Computed values

Si$_2$H$_6$ on amorphous HfO$_2$ with 6.7 OH/nm², associative (non-dissociative) adsorption at 0.84 nm⁻²
functional: rev-vdW-DF2//r²SCAN+rVV10
remark: not checked against measurements; one small patch, and a learned potential made the glass
E$_{slab}$+ads − E$_{slab}$ − E$_{ads}$,free: -0.50 eV